## CuAuSb$_2$ [No. 38]
r2SCAN results
single-crystal elastic constant C44: 15.8 GPa
single-crystal elastic constant C55: 33.5 GPa
single-crystal elastic constant C66: 21.3 GPa

## Ti$_4$CuSi$_4$ [No. 12]
r2SCAN results
single-crystal elastic constant C11: 335 GPa
single-crystal elastic constant C12: 90.9 GPa
single-crystal elastic constant C13: 62.5 GPa
single-crystal elastic constant C22: 243 GPa
single-crystal elastic constant C23: 112 GPa
single-crystal elastic constant C33: 298 GPa

## C$_{12}$H$_{13}$N$_3$S [No. 2]
r²SCAN+rVV10 results
single-crystal elastic constant C44: 1.1 GPa
single-crystal elastic constant C55: 4.9 GPa
single-crystal elastic constant C66: 2.3 GPa
single-crystal elastic constant C14: -0.2 GPa
single-crystal elastic constant C15: -1.6 GPa
single-crystal elastic constant C16: 1.2 GPa

## LaZn2In [Cmcm]
r2SCAN results
single-crystal elastic constant C44: 34.9 GPa
single-crystal elastic constant C55: 46.4 GPa
single-crystal elastic constant C66: 37.4 GPa

## Ti$_3$Te$_5$ [No. 2]
r²SCAN+rVV10 results
single-crystal elastic constant C11: 91.4 GPa
single-crystal elastic constant C12: 26.4 GPa
single-crystal elastic constant C13: 25.3 GPa
single-crystal elastic constant C22: 88.4 GPa
single-crystal elastic constant C23: 19.8 GPa
single-crystal elastic constant C33: 96.9 GPa

## Nd$_2$BiN [No. 129]
r²SCAN+rVV10 results
single-crystal elastic constant C11: 114 GPa
single-crystal elastic constant C12: 90.3 GPa
single-crystal elastic constant C13: 24.5 GPa
single-crystal elastic constant C33: 126 GPa
single-crystal elastic constant C44: 12.8 GPa
single-crystal elastic constant C66: 75.5 GPa

## HfCoSn [No. 189]
r2SCAN results
single-crystal elastic constant C11: 254 GPa
single-crystal elastic constant C12: 85.2 GPa
single-crystal elastic constant C13: 120 GPa
single-crystal elastic constant C33: 187 GPa
single-crystal elastic constant C44: 112 GPa

## SrRh3 [R-3m]
r2SCAN results
single-crystal elastic constant C11: 180 GPa
single-crystal elastic constant C12: 98.9 GPa
single-crystal elastic constant C13: 90.7 GPa
single-crystal elastic constant C33: 236 GPa
single-crystal elastic constant C44: 38.8 GPa
single-crystal elastic constant C14: 20.5 GPa